Simulation summary

When Na2N3I (P4/mbm) is calculated with DFT-HSE06, the formation enthalpy is -0.46 eV per atom.
When Sc2TiNb3Mo3Ga3 (Cmm2) is calculated with DFT-PBEsol (remark: doubtful: it relaxed to a cell whose proportions differ from the given one's by over 8%), the N(E) within ~0.4 eV of EF is 0.640 states/eV per atom, the arithmetic mean of the Voigt and Reuss shear moduli is 56.75 GPa, the modulus of elasticity (Hill average) is 150.9 GPa, the highest Gamma-point phonon wavenumber of the calculated cell is 282.8 cm⁻¹, the enthalpy of mixing ΔH_mix from the P4mm end members TiNbMoGa and ScNbMoGa is 6.446 meV per atom and the ν (Hill average) is 0.330.